DFT results

Compound, Theory, Minimum adatom–Mg distance in the ground-state adsorption geometry [Å], Height above the topmost atom of the clean surface at the most stable adsorption site [Å], Size of the adatom's Hirshfeld spin moment at its lowest-energy binding site [μB], Relative energy of the hcp site with respect to the fcc site [eV]
single S atom adsorbed on Mg(0001), r2SCAN+rVV10, 2.40, 1.50, 0.00, -0.150